formula & space group & system & method & remark & surface formation energy [J/m^2] \\
\hline
ThRuSi (001) & No. 129 & - & GGA-PBE & - & 0.67 \\
YPb2 (010) & No. 63 & - & GGA-PBE & - & 0.62 \\
PoO2 & Fm-3m & (210) surface & r2SCAN+rVV10 & perhaps lowered by a distortion & 0.82 \\
LaPtGe2 (013) & No. 71 & - & r2SCAN meta-GGA & - & 1.15 \\
Si4BC4P (01-11) & No. 156 & - & r2SCAN meta-GGA & may be polar & 3.05 \\
RhO2H (rhodium oxyhydroxide) & No. 166 & (0001) slab & r2SCAN+rVV10 & - & 0.81 \\
AuZr3N2 (010) & No. 63 & - & r2SCAN meta-GGA & - & 1.63 \\
WC-type MoN & P-6m2 & (10-11) surface & r2SCAN+rVV10 & - & 2.17 \\
CsRh2SbAs (001) & No. 107 & another cut of the same face & GGA-PBE & - & 0.34 \\
LaIr & Fm-3m & (100) surface & GGA-PBE & perhaps lowered by a distortion & 0.63 \\
BaLaRh4 & F-43m & (111) surface & GGA-PBE & - & 1.07 \\
ScGa2 (001) & No. 74 & - & GGA-PBE & - & 1.08 \\
Ca4Rh3H12 & Im-3m & (110) surface, another cut & r2SCAN+rVV10 & - & 1.07 \\
YAu (010) & No. 63 & - & r2SCAN+rVV10 & - & 1.23 \\
CaAlSiH (0001) & No. 156 & - & r2SCAN+rVV10 & - & 0.90 \\
Sm2Hf2O7 (331) & No. 227 & another cut of the same face & r2SCAN meta-GGA & - & 1.44 \\
Ti3Hg4C2 (0001) & No. 166 & - & r2SCAN meta-GGA & - & 0.53 \\
Au2HfIn & Fm-3m & (111) surface, another cut & GGA-PBE & - & 0.90 \\
Ba2Rh5B4 (20-1) & No. 12 & - & r2SCAN meta-GGA & - & 0.79 \\
TlPb2Cl4F3 & C2/m & (001) surface & r2SCAN+rVV10 & - & 0.06 \\
SmCoO3 (samarium cobaltite) & No. 62 & (012) slab, spin polarization neglected & r2SCAN meta-GGA & - & 2.03 \\
InOBr & Pmmn & (001) surface & r2SCAN+rVV10 & - & 0.11 \\
TbTc2Si2 (001) & No. 139 & another cut of the same face & r2SCAN meta-GGA & - & 1.72 \\
Mg2GaB3 (0001) & No. 164 & - & r2SCAN meta-GGA & - & 1.05 \\
HgUO4 (010) & No. 65 & - & r2SCAN+rVV10 & - & 0.48 \\
Ac2AgAu (110) & No. 225 & - & GGA-PBE & - & 0.66 \\
Ho3Ir (021) & No. 62 & - & r2SCAN meta-GGA & perhaps lowered by a distortion & 1.16 \\
MgCd2I6 (2-1-12) & No. 162 & - & r2SCAN+rVV10 & - & 0.20 \\
Y3Pb & Pm-3m & (111) surface & GGA-PBE & - & 0.84 \\
PdInCl7 & C2/m & (11-1) surface & r2SCAN+rVV10 & - & 0.21 \\
Nb3C2O2 & R-3m & (0001) surface & r2SCAN meta-GGA & - & 0.08 \\
CuMoSe2F (0001) & No. 187 & - & r2SCAN meta-GGA & - & 0.04 \\